Calculated properties

- gas-phase dissociative ionization e⁻ + GeHMe3 → GeMe3⁺ + H + 2 e⁻: ωB97M-V//ωB97X-D3(BJ) (remark: not checked against measurements) thermochemical onset at 0 K 9.85 eV
- Th at the Ir(111)/β-Si3N4(0001) coincidence interface, one solute atom per 1.60 nm², matched at 25:3 surface cells, rotated by 30°, Si3N4 strained by 3.2% and 3.2%: DFT (r2SCAN) (remark: not checked against measurements; an idealized interface, with no sites tried inside the Si3N4) E_seg at the most favorable segregation site, relative to a substitutional site in bulk Ir (negative if bound) -5.85 eV
- Nb5Ba2O9 (P4/mmm), r2SCAN structure: LAK ρ₀λ product along a (constant mean free path approximation) 21.9 ×10⁻¹⁶ Ω m², ρ₀λ product along c (constant mean free path approximation) 206 ×10⁻¹⁶ Ω m², ρ0λ from the directionally averaged conductivity in the constant-mean-free-path approximation 31.2 ×10⁻¹⁶ Ω m²
- a-InGaZnO (In:Ga:Zn = 1:3:2), H atom (neighbours Zn at 1.77 Å (which has 4 O); nearest O at 2.46 and 2.54 Å) with the most spin in its sphere at interstitial H (charge 0; as H on metal; nearest metals Zn at 1.8 Å, Ga at 2.4 Å, Ga at 2.6 Å, Ga at 3.1 Å and Ga at 3.3 Å): HSE06 on r2SCAN geometries (remark: a learned potential made the glass; this form is never the stable one in HSE06) s-orbital spin population in the atom's PAW sphere 0.303 electrons
- AlMeCl2 adsorbed on bare cubic TaN(100), distorted, coverage 0.65 per nm², intact: r2SCAN+rVV10 (remark: the thin slab distorts; the surface is metastable, as it has a lower form) adsorbate net charge from Bader analysis 0.06 e, work function shift upon adsorption 0.13 eV
- low-density amorphous InGaZnO4 (4.75 g/cm³), O atom (bonded to 2 In and 1 Zn at 1.92 to 2.18 Å), defect-free, quenched sample 6: r2SCAN with semicore states (remark: such values missed their lab check; a learned potential made the glass) ¹⁷O quadrupole coupling constant (C_Q) 3.97 MHz
- P substituting for Sc at the Σ11 (113)[1-10] symmetric tilt grain boundary in L12 Al3Sc, 1.81 solute atoms per nm²: LAK + Landauer transport (remark: the same calculation in r2SCAN missed its lab check on pure metals' clean boundaries; the solute changed the boundary's structure; may not be converged) impurity-induced excess boundary resistance (resistance × area) -0.3 fΩ m², AR 1.47 fΩ m², electron reflection coefficient R (mean) 45.7 %, G/A (Landauer) 0.3100 ×10¹⁵ S/m²
- ZrCl4 adsorbate on a fluorinated m-HfO2(-111) slab, 18.3 F atoms/nm², coverage 0.76 per nm², intact: r2SCAN+rVV10 (remark: partly dissociated, with a bond stretched by over 18%; the surface is metastable, as it has a lower form) substrate deformation energy E_def,sub 1.47 eV, deformation energy of the adsorbate 2.17 eV, ΔE_int of the deformed adsorbate and slab -4.58 eV, ΔEc,nl on adsorption (nonlocal dispersion term) -0.55 eV, adsorption ΔZPE 0.03 eV, highest adsorbate harmonic frequency 404 1/cm
- clean α-Al2O3(0001) surface, etch step *AlF2 + HF(g) → *AlF2-F + H (on 1 O) (HF splitting its H-F bond; once the site has reacted with 2 HF), 1.37 nm² cell: ωB97M-V//r2SCAN+rVV10 (remark: not checked against measurements) ΔE_rxn (separated reactants → product) -3.42 eV
- electron-impact dissociative attachment of WO2Br2 gas forming WOBr2 and O⁻: B2GP-PLYP-D3(BJ)//ωB97X-D3(BJ) (remark: not checked against measurements; a ground state's spin is unsure) thermochemical onset at 0 K 5.94 eV
- gas-phase ion-pair formation e⁻ + Sb(SiMe3)2 → Sb(SiMe3)⁻ + SiMe3⁺ + e⁻: PBE0-D3(BJ)//ωB97X-D3(BJ) (remark: not checked against measurements) thermochemical onset at 0 K 7.31 eV
- F adsorbed on clean Mo(100), coverage 7.6 nm⁻², removal of one surface atom as Mo(g), 0.79 nm² cell: RPBE//r2SCAN+rVV10 (remark: not checked against measurements; an upper bound; r2SCAN+rVV10's magnetism here may be an artefact) removal energy at the easiest site found, with any ligands taken from the surface 5.77 eV
- an isolated pair of neutral La atoms, lowest electronic state found, relative to the separate atoms: scalar-relativistic ωB97M-V (remark: not checked against measurements) pair potential V(r) at r = 2.4 Å -1.926 eV, pair potential V(r) at r = 2.6 Å -2.289 eV
- amorphous In-Ga-Zn oxide (In:Ga:Zn = 5:1:6), O atom (bonded to 3 In and 1 Zn; 1.92 Å from the defect) at interstitial H (charge -1; as a hydroxyl; nearest metals Zn at 2.3 Å, Zn at 2.4 Å, In at 2.7 Å, In at 2.7 Å and In at 3.1 Å): DFT (r2SCAN) (remark: not checked against measurements; a learned potential made the glass; metals trap two of the electrons, and in HSE06 such forms are almost never as stable as charge +1; includes a lasting rearrangement of the glass; without the cell's charged background, about 0.2 eV higher per unit of positive charge; with the core hole its sign may differ) initial-state chemical shift of the O 1s binding energy from its mean in the defect-free film 0.44 eV, initial-state ΔBE(O 1s) vs. the same atom without the defect 0.04 eV
- bare Ru(0001), reaction HfCp(NMe2)3 → C11H22HfN3* + H* (by C-H scission; HfCp(NMe2)3 = (cyclopentadienyl)tris(dimethylamido)hafnium) at a full inhibitor layer of HCOOH (bound by HCOOH → CHO2* + ½ H2; 7.6 per nm²), 1.57 nm² cell: rev-vdW-DF2//r2SCAN+rVV10 (remark: not checked against measurements; an unconfirmed saddle; the inhibitors move aside, over an unknown barrier) ΔETS (vs. separated reactants) 0.32 eV, transition-state energy relative to the adsorbed state 1.23 eV, increase in TS energy caused by the inhibitor, relative to the uninhibited surface, each at its best site 2.65 eV
- Ge(111), with one Cl on each top Ge atom, etch step (*Ge)2GeCl2 + HCl(g) → (*Ge)GeCl3 + *GeH (HCl breaking the Ge-Ge back bond; once the site has reacted with 1 HCl), 1.25 nm² cell: rev-vdW-DF2//r2SCAN+rVV10 (remark: r2SCAN+rVV10 missed its lab check on barriers; a barrierless path may exist; a higher saddle may lie on the way; includes the strain of a crowded layer; other bonds change too; the product isn't quite the equation's; the saddle covers only a later part of the step; the saddle covers only part of the step) reverse activation energy 0.93 eV
- Si0.5Ge0.5(100)-(2×1) slab with one H adsorbed on each atom of the surface dimers, Ge2H6 adsorbed, 1.22 nm² cell: transition-state theory on r2SCAN+rVV10 (remark: not checked against measurements; one random arrangement of the alloy) base-10 logarithm of the rate constant for desorption of the intact molecule in s⁻¹ at 150 °C 12.7
- O vacancy near the interface of SiO2 on both polar faces of 4H-SiC, 5.2 Å into the amorphous SiO2 from interface 1, the Si face, (0001), of 4H-SiC against SiO2, total charge 0, reaction: Si-Si + H2O → Si-OH + H-Si: HISS (remark: one path at one site in one model; not checked against measurements) forward activation energy 1.26 eV, reverse activation energy 3.53 eV, energy change of the reaction (products minus reactants) -2.28 eV
- 2H-AlN, Zn_i defect, charge +2: r2SCAN + T-matrix (remark: not checked against measurements; the defect's scattering is probably a little low; a weak resonance can come from the cell's size) phonon-scattering resonance frequency f_res 2.9 THz
- CH3CCHC(CH2)O on Co/Si-terminated CoSi(100) in the presence of preadsorbed silicon (15.4 × 10¹⁴ atoms/cm²), 1.17 nm² cell: rev-vdW-DF2 (remark: this method missed its lab check on clean surfaces; the surface itself rearranges) formation energy w.r.t. CH4(g) + H2O(g) + H2(g) 4.16 eV, adsorption energy difference from the bare surface (positive if weaker) -0.26 eV
- InF3 (01-12) surface, reaction In* + 3 F* + 3 SiI4(g) → In vacancy + InI3(g) + 3 SiFI3(g) at a top In atom (originally bonded to 6 F), 1.17 nm² cell: RPBE//r2SCAN+rVV10 (remark: r2SCAN+rVV10 missed its lab check on which materials etch) net reaction energy per atom removed -0.79 eV
- β-phase Si3N4(0001) with surface group densities of 6.0 nm⁻² (NH2) and 6.0 nm⁻² (NH), reaction N-BCl2* + N2H4 → N-BCl(NHNH2)* + HCl (co-reactant's ligand exchange; following N-H* + BCl3 → N-BCl2* + HCl; the grafted B is bonded to one NH of the surface), 1.50 nm² cell: r2SCAN+rVV10 B-N internuclear distance across the new bond in the optimized product structure 1.41 Å
- gas-phase dissociation TaCl4(OSiMe3)⁻ → TaCl4⁻ + OSiMe3: ωB97M-V//ωB97X-D3(BJ) (remark: not checked against measurements; a ground state's spin is unsure) dissociation energy D_0 5.19 eV
- aqueous conversion of [Ru(C6H5O)(H2O)5]²⁺ (octahedral, doublet, ligand bound by 1 phenolic O) to [Ru(C6H6O)(OH)(H2O)4]²⁺ (octahedral, doublet, ligand bound by 1 phenolic OH), balanced by liquid water; ligand, in any protonation state: phenolate: ωB97M-V/SMD//B3LYP-D4 with no outer waters (remark: not checked against measurements) standard Gibbs free energy change at 25 °C 31.1 kJ mol⁻¹
- gas-phase reaction InH2(OiPr) → InH(OiPr) + H: a collision-limit estimate on CCSD(T)//PBE0-D3(BJ) (remark: not checked against measurements) log₁₀ of the upper-bound high-pressure-limit rate coefficient in s⁻¹ at 200 °C -15.9, log₁₀ of the upper-bound high-pressure-limit rate coefficient in s⁻¹ at 300 °C -10.3, log₁₀ of the upper-bound high-pressure-limit rate coefficient in s⁻¹ at 400 °C -6.3
- p(2×2) asymmetric-dimer reconstruction of clean Si(100), Zr atom (bonded to 4 Cl, and to 2 Si of the surface) of intact adsorbed ZrCl4, coverage 0.85 per nm²: r2SCAN ΔSCF on r2SCAN+rVV10 geometries (remark: not checked against measurements; partly dissociated, with a bond stretched by over 18%; at best metastable, as a reacted form is lower; less sure for a transition metal in a compound) ΔBE_initial(Zr 3d5/2) vs. Zr bonded to 4 Cl in ZrCl4(g) -0.65 eV
- 4H-SiC, Mg_Si–V_C pair, 4H polytype, charge -1, spin 1/2, on the hexagonal site of C and the quasi-cubic site of Si, about Cs symmetry, nucleus: Si with 4 C at 1.88 to 1.89 Å, 3.01 Å from the atom with the most spin: DD-PBE0 on HSE06 geometries integrated spin magnetization in the atom's Voronoi volume 0.022 electrons
- a-InGaZnO (In:Ga:Zn = 2:1:2), Zn atom (bonded to 3 O; to 4 O without the defect; 1.76 Å from the defect) at an O vacancy (charge +2; the missing O was bonded to 1 In and 3 Zn; nearest metals Zn at 1.8 Å, Zn at 2.7 Å, In at 3.1 Å, Zn at 3.5 Å and Ga at 3.6 Å): LAK on r2SCAN geometries (remark: such values missed their lab check; a learned potential made the glass; includes a lasting rearrangement of the glass) C_Q (e²qQ/h) of ⁶⁷Zn 32.2 MHz
- (111) face of bare copper, ordered monolayer of the phosphonic acid C6H6F9O3P (R-PO(OH)2 → RPO3H* + ½ H2, R = 1H,1H,2H,2H-perfluorohexyl), 3.64 molecules per nm², 2 per cell: r2SCAN+rVV10 on rev-vdW-DF2 geometries (remark: this kind of calculation missed its lab check; such changes were mostly too negative) ΔWF upon coating 0.38 eV
- single Ir adatom on Ir(111) with a 3:1 Ir:Co mixed surface layer: transition-state theory on r2SCAN+rVV10 with PBEsol's prefactor (remark: not checked against measurements; the program warned about an electronic state; the added element's arrangement is assumed) site-to-site jump frequency per path along the easiest direction at 25 °C 3.5e+06 s⁻¹, site-to-site jump frequency per path along the easiest direction at 100 °C 5.2e+07 s⁻¹, site-to-site jump frequency per path along the easiest direction at 250 °C 1.2e+09 s⁻¹, site-to-site jump frequency per path along the easiest direction at 400 °C 6.4e+09 s⁻¹
- W2B (I4/mcm), r2SCAN structure: PBEsol + Boltzmann transport with a constant mean free path (remark: the same calculation in r2SCAN missed its lab check; the lattice has imaginary phonons at 295 K in one or more functionals) ordinary RH at 295 K (H ∥ a, low-field limit, negative if electron-like) -1.77 ×10⁻¹⁰ m³/C, low-field ordinary RH (295 K, H ∥ c) 0.109 ×10⁻¹⁰ m³/C, directional mean of the ordinary Hall coefficient for ωcτ ≪ 1 at 295 K (RH < 0 for electrons) -1.15 ×10⁻¹⁰ m³/C
- gas-phase reaction GeH3(NEt2) → GeH2(NEt2) + H: r2SCAN-D4//PBE0-D3(BJ) reaction enthalpy for bond cleavage at 298 K 312.8 kJ mol⁻¹